1. inverse perovskite Sr3SnO: r²SCAN+rVV10 4d-projected local density of states at the Fermi level per eV per strontium atom 0.003, 5s-projected local density of states at the Fermi level per eV per tin atom 0.00, 5p-projected local density of states at the Fermi level per eV per tin atom 0.006, 2p-projected local density of states at the Fermi level per eV per oxygen atom 0.00
2. orthorhombic YPd5P2 (space group Immm, no. 71): DFT-r2SCAN 4d-projected local density of states at the Fermi level per eV per yttrium atom 0.47, 4d-projected local density of states at the Fermi level per eV per palladium atom 0.40, 3p-projected local density of states at the Fermi level per eV per phosphorus atom 0.49
3. PrPt (space group Cmcm): DFT-r2SCAN 5d-projected local density of states at the Fermi level per eV per praseodymium atom 0.82, 5d-projected local density of states at the Fermi level per eV per platinum atom 0.13
4. orthorhombic SrRuIn4 (space group Pmma, no. 51): DFT-r2SCAN 4d-projected local density of states at the Fermi level per eV per strontium atom 0.40, 4d-projected local density of states at the Fermi level per eV per ruthenium atom 1.16, 5s-projected local density of states at the Fermi level per eV per indium atom 0.041, 5p-projected local density of states at the Fermi level per eV per indium atom 0.44